First-principles data

With DFT (r2SCAN), we obtain for Pd$_4$AlSi(130) surface (space group Pmc2$_1$) a WF of 4.8 eV.
Calculations on AgCuCdSiS4 (space group I-4) with hybrid DFT (HSE06) yield an E$_{form}$ of -0.6 eV per atom.
With DFT (r2SCAN), we obtain for the (11-20) surface of Sr4RuO6 (space group R-3c) (remark: on (11−20), C next to Sr, H to O and Sr) an activation barrier E$_a$ for CH$_4$(ads) dissociation calculated with the r2SCAN functional of 0.90 eV, a r²SCAN barrier height E$_b$ for dissociative chemisorption of gaseous CH$_4$ of 0.718 eV and a r2SCAN TS energy for CH$_4$ dissociation relative to the gas-phase molecule and clean surface of 0.72 eV.
With DFT (r2SCAN), we obtain for NaCaBN$_2$ (space group I-4m2) an E$_{form}$ of -1.0 eV per atom.
Calculations on Cu$_2$BeSiTe$_4$ (space group I-42m) with r2SCAN+rVV10 yield a density of 5.64 g cm⁻³, an energy above the convex hull of competing phases of 33 meV per atom and a cohesive energy (E$_{coh}$) of 3.52 eV per atom.
Calculations on the (110) surface of Cu2CdO4 (space group I41/a) with DFT (r2SCAN) yield an E$_{surf}$ of 1.4 J m⁻².
With derived from HSE06, and from the study of self-trapping (r2SCAN, with the carrier's self-interaction removed), with any spin-orbit correction, we obtain for perovskite CaSnO$_3$ a calculated bandgap with any SOC correction, minus the depth of the hole polaron level of 2.51 eV.
Calculations on HfTi$_4$N$_6$(130) surface (space group Cmcm) with the study of adsorption in BEEF-vdW (on RPBE's structures) yield a BEEF-vdW ensemble spread of the H* binding energy of 0.18 eV.
With DFT (r2SCAN), we obtain for SrCuSn$_2$ (space group Cmcm) an E$_{form}$ of -0.5 eV per atom.
With DFT (r2SCAN), we obtain for Ba$_4$Mg (space group I4/mmm) (remark: the magnetic order is undecided) a magnetic moment per atom of 0.0 Bohr magnetons per atom.
Calculations on NiZn$_2$ (space group P4/mmm) with DFT (r2SCAN) yield a magnetic moment per atom of 0.0 Bohr magnetons per atom.
With hybrid DFT (HSE06), we obtain for Sn$_8$O$_8$(TeO$_4$)(SO$_4$)$_7$ (space group C2) (carriers: electrons) a minimum vertical separation between the two lowest conduction bands near the CBM (HSE06, up to 5 eV) of 1.20 eV.
With hybrid DFT (HSE06), we obtain for NaAg$_3$O$_2$ (space group Ibam) a calculated band gap E$_g$ of 1.8 eV.
Calculations on ordered Ba$_{0.2}$Sr$_{0.8}$O (space group I4/m) with DFT (r2SCAN) yield a G of 53 GPa and an E-modulus of 133 GPa.
With r2SCAN+rVV10, we obtain for Bi2Sb2S3 (space group R-3m) an atomic volume of 28 A^3/atom.
With DFT (r2SCAN), we obtain for Hf3MoCu2 (space group Cmmm) an E$_{form}$ of -0.1 eV per atom.
Calculations on Bi$_5$Ta$_3$O$_{15}$ (space group Pnc2) with hybrid DFT (HSE06) yield a calculated direct band gap of 2.81 eV.
Calculations on Sr$_3$AlAs$_3$ (space group Cmce) with DFT (r2SCAN) yield a magnetic moment per atom of 0.0 Bohr magnetons per atom.
With DFT (r2SCAN), we obtain for Lu3PbC2 (space group P63/mmc) (remark: the magnetic order is undecided) a magnetic moment per atom of 0.1 Bohr magnetons per atom.
Calculations on Be$_{35}$FeSe$_{36}$ (space group P1) with hybrid DFT (HSE06) yield a calculated band gap E$_g$ of 3.2 eV.
With RPBE, we obtain for the (10-2) surface of FeCo6Al3 (space group P21/m) a RPBE adsorption energy of O of -0.44 eV, an adsorption energy of CO calculated with the RPBE functional of -1.53 eV and a DFT-RPBE adsorption energy of atomic oxygen minus that of CO of 1.09 eV.
With DFT (r2SCAN), we obtain for UHf$_3$N$_4$(01-15) surface (space group R-3m) an E$_{surf}$ of 1.9 J m⁻².
With r2SCAN+rVV10, we obtain for the (100) surface of Nb3Ga (space group P42/n) an E$_{surf}$ of 2.5 J m⁻².
Calculations on Mg$_2$Al$_2$Se$_4$S (space group P-3m1) with r2SCAN+rVV10 yield a G of 23 GPa and an E-modulus of 57 GPa.